formula, case, method, remark, absolute vacuum-level difference between the two surfaces [eV]
free-standing (01-11) film of 6 cation layers cut from hexagonal (P-3m1) La2O3, "indexed with a = 3.9 Å, b = 3.9 Å, c = 6.1 Å, (2×1) slab, each surface with 1 adsorbed NH3 per 55 Å²", PBEsol on r²SCAN+rVV10 geometries, not checked against measurements; sensitive to the arrangement of H, 0.00